First-principles data

* tetragonal Ag1 B1 O4 Zn2 [I-42m, tetragonal]: r²SCAN computed energy band gap 0.95 eV
* tetragonal Ge2 Mg1 O4 Sn1 [I4mm, tetragonal]: mBJ CBM effective mass 0.44 m0
* rhombohedral Pd1 Pt2 Se3 Te3 [R3, rhombohedral]: vdW-DF-cx (remark: doubtful: it includes the strain energy of another functional's geometry) formation energy -0.33 eV per atom
* CsNaCdS2 [I-4m2]: BLYP CBM effective mass 0.26 m0
* Al2In2AsSb3 [C2]: HSE CBM effective mass 0.07 m0
* monoclinic Bi1 Cl1 S2 Zn1 [C2/m, monoclinic]: r²SCAN average volume per atom 21.8 Å3/atom
* Lu2SSe2 [Immm]: GGA-PBEsol average volume per atom 25.0 Å3/atom
* rhombohedral potassium metaniobate, biaxially strained by +2% in the (11-20) plane, cell otherwise fixed: GW (G0W0@HSE06) computed energy band gap 4.45 eV
* triclinic Hf1 O6 Ti1 W1 [P1, triclinic]: HSE average volume per atom 20.9 Å3/atom
* TiMoGeC3 [P3m1]: GGA-PBEsol mean density of states in a window of roughly ±0.4 eV centred on E_F 0.189 states/eV per atom
* trigonal Au2 Ga2 La1 Sr1 [P-3m1, trigonal]: GGA-PBEsol (remark: without LO-TO splitting) top zone-centre optical mode 172 cm-1
* rhombohedral Co1 La2 Ni1 O6 [R-3, rhombohedral], +3.6% shear deformation between [11-20] and [1-100]: optB88-vdW computed energy band gap 0.00 eV
* trigonal Au2 Ba1 La1 Zn2 [P-3m1, trigonal]: r²SCAN+SOC average volume per atom 25.5 Å3/atom
* rhombohedral Al1 Ga1 N4 Sc2 [R3m, rhombohedral]: r²SCAN+D3(BJ) CBM effective mass 0.42 m0
* rhombohedral Hg1 Se1 Te3 Zn3 [R3m, rhombohedral], under 2 GPa: PET-MAD-S 1.6 (machine-learned potential) softest optical mode frequency at q = 0 (negative if unstable) 20.95 cm-1
* Ti2ZnGa [I4/mmm]: HSE12 average volume per atom 15.4 Å3/atom